First-principles data

When gaseous AuMe3(PMe3) (name: trimethyl(trimethylphosphine)gold) is calculated with ωB97M-V//ωB97X-D3(BJ) (remark: not checked against measurements; the ion is at best metastable; a dipole-bound anion wouldn't show in this basis), the EA (adiabatic, anion made up of loosely associated fragments) is -0.13 eV.
When gaseous CF3CHFCHF2 (name: 1,1,1,2,3,3-hexafluoropropane) is calculated with PBE0-D3(BJ)//ωB97X-D3(BJ) (remark: not checked against measurements), the AEA to a markedly elongated anion structure is 0.10 eV and the anion vertical detachment energy (anion greatly stretched) is 3.29 eV.
We ran CCSD(T)//ωB97X-D3(BJ) on gaseous Ti(NMe2)(OH)2 (name: (dimethylamido)dihydroxotitanium) (remark: not checked against measurements; a ground state's spin is unsure) and found that its electron affinity E(optimized neutral) − E(optimized anion) is 0.20 eV and its VDE (anion) is 0.74 eV.
When gaseous C2H5Br (name: bromoethane) is calculated with ωB97M-V//ωB97X-D3(BJ) (remark: not checked against measurements), the EA (adiabatic, anion made up of loosely associated fragments) is 0.50 eV and the E(neutral) − E(anion) at the optimised anion geometry (weakly bound fragments) is 3.41 eV.
We ran CCSD(T)//ωB97X-D3(BJ) on gaseous TeHMe (name: hydrido(methyl)tellurium) (remark: not checked against measurements; the ion is at best metastable) and found that its EA (adiabatic, anion made up of loosely associated fragments) is -0.08 eV and its E(neutral) − E(anion) at the optimised anion geometry (weakly bound fragments) is 2.10 eV.
When gaseous MnO3Cl (name: chlorotrioxomanganese) is calculated with B2GP-PLYP-D3(BJ)//ωB97X-D3(BJ) (remark: not checked against measurements; the double hybrid and the other functionals disagree; spin-contaminated; an electronic state is unsure), the electron affinity E(optimized neutral) − E(optimized anion) is -1.93 eV.
When gaseous CuCp(NH3) (name: ammine(cyclopentadienyl)copper) is calculated with PBE0-D3(BJ)//ωB97X-D3(BJ) (remark: not checked against measurements; more diffuse functions might bind the anion more), the electron affinity E(optimized neutral) − E(optimized anion) is 0.25 eV and the VDE (anion) is 0.26 eV.
When gaseous Si(iPr)Cl2 (name: dichloro(isopropyl)silicon) is calculated with PBE0-D3(BJ)//ωB97X-D3(BJ) (remark: this method's mean absolute error is over its lab check's limit), the electron affinity E(optimized neutral) − E(optimized anion) is 2.09 eV.
We ran PBE0-D3(BJ)//ωB97X-D3(BJ) on gaseous NbFCl (name: chlorofluoroniobium) (remark: not checked against measurements; a ground state's spin is unsure) and found that its electron affinity E(optimized neutral) − E(optimized anion) is 0.93 eV and its VDE (anion) is 0.99 eV.
We ran PBE0-D3(BJ)//ωB97X-D3(BJ) on gaseous CoOBr2 (name: dibromooxocobalt) (remark: not checked against measurements; the double hybrid and the other functionals disagree) and found that its electron affinity E(optimized neutral) − E(optimized anion) is 4.44 eV.
When gaseous HfF2(OH)2 (name: difluorodihydroxohafnium) is calculated with ωB97M-V//ωB97X-D3(BJ) (remark: not checked against measurements; the ion is at best metastable; a dipole-bound anion wouldn't show in this basis), the electron affinity E(optimized neutral) − E(optimized anion) is -0.30 eV.
We ran B2GP-PLYP-D3(BJ)//ωB97X-D3(BJ) on gaseous CoH(chd) (name: (1,3-cyclohexadiene)hydridocobalt) (remark: not checked against measurements; spin-contaminated; a ground state's spin is unsure) and found that its electron affinity E(optimized neutral) − E(optimized anion) is 0.66 eV.
We ran ωB97M-V//ωB97X-D3(BJ) on gaseous AsMe(iPr) (name: isopropyl(methyl)arsenic) (remark: not checked against measurements) and found that its electron affinity E(optimized neutral) − E(optimized anion) is 0.79 eV.
We ran B2GP-PLYP-D3(BJ)//ωB97X-D3(BJ) on gaseous SO (name: sulfur monoxide) and found that its electron affinity E(optimized neutral) − E(optimized anion) is 1.02 eV.
We ran PBE0-D3(BJ)//ωB97X-D3(BJ) on gaseous Pt(PMe3) (name: (trimethylphosphine)platinum) (remark: not checked against measurements; more diffuse functions might bind the anion more) and found that its electron affinity E(optimized neutral) − E(optimized anion) is 0.25 eV and its VDE (anion) is 0.31 eV.
When gaseous SiHFBrI (name: bromofluoroiodosilane) is calculated with r2SCAN-D4//ωB97X-D3(BJ) (remark: not checked against measurements), the electron affinity E(optimized neutral) − E(optimized anion) is 1.13 eV and the VDE (anion) is 2.66 eV.
When gaseous Rh(NMe3) (name: (trimethylamine)rhodium) is calculated with ωB97M-V//ωB97X-D3(BJ) (remark: not checked against measurements; the ion is at best metastable), the electron affinity E(optimized neutral) − E(optimized anion) is -0.02 eV.
When gaseous AlMe2(vinyl) (name: dimethyl(vinyl)aluminium) is calculated with r2SCAN-D4//ωB97X-D3(BJ) (remark: not checked against measurements; the ion is at best metastable), the electron affinity E(optimized neutral) − E(optimized anion) is 0.20 eV and the VDE (anion) is 0.87 eV.
When gaseous Rh(PMe3) (name: (trimethylphosphine)rhodium) is calculated with B2GP-PLYP-D3(BJ)//ωB97X-D3(BJ) (remark: not checked against measurements; more diffuse functions might bind the anion more; the ion is at best metastable), the electron affinity E(optimized neutral) − E(optimized anion) is 0.62 eV and the VDE (anion) is 0.71 eV.
When gaseous SiMe2(tBu) (name: (tert-butyl)dimethylsilicon) is calculated with PBE0-D3(BJ)//ωB97X-D3(BJ) (remark: this method's mean absolute error is over its lab check's limit), the electron affinity E(optimized neutral) − E(optimized anion) is 0.84 eV.
We ran ωB97M-V//ωB97X-D3(BJ) on gaseous Ta(tBu)Cl3 (name: (tert-butyl)trichlorotantalum) (remark: not checked against measurements) and found that its AEA with rearrangement upon electron attachment is 1.46 eV.
We ran CCSD(T)//ωB97X-D3(BJ) on gaseous SiHEt2 (name: diethylhydridosilicon) and found that its electron affinity E(optimized neutral) − E(optimized anion) is 1.09 eV.
We ran PBE0-D3(BJ)//ωB97X-D3(BJ) on gaseous NbBr2 (name: niobium dibromide) (remark: not checked against measurements; a ground state's spin is unsure) and found that its electron affinity E(optimized neutral) − E(optimized anion) is 1.69 eV and its VDE (anion) is 1.92 eV.
When gaseous ZnH(SiMe3) (name: hydrido(trimethylsilyl)zinc) is calculated with CCSD(T)//ωB97X-D3(BJ) (remark: not checked against measurements; the ion is at best metastable), the electron affinity E(optimized neutral) − E(optimized anion) is -0.11 eV and the VDE (anion) is 0.39 eV.